Calculated properties

Compound, Symmetry, Functional, Result
LaGaOSeS, "P2_1/m, monoclinic", r2SCAN, avg. NN distance (S) 2.233 angstrom; avg. NN distance (Se) 2.361 angstrom
Ag3C3N3TeS2, "Cm, monoclinic", HSE06, avg. NN distance (S) 1.661 angstrom; avg. NN distance (Te) 2.034 angstrom
Li2AcBSe3S, "Cm, monoclinic", r2SCAN, avg. NN distance (S) 1.919 angstrom; avg. NN distance (Se) 2.091 angstrom
Li2SOH2, "Pmn2_1, orthorhombic", HSE06, avg. NN distance (S) 1.343 angstrom
CuAg2C3N3SeS2, "Cm, monoclinic", r2SCAN, avg. NN distance (S) 1.658 angstrom; avg. NN distance (Se) 1.816 angstrom
Ba4Se3SI4, "C2, monoclinic", HSE06, avg. NN distance (S) 2.243 angstrom; avg. NN distance (Se) 2.329 angstrom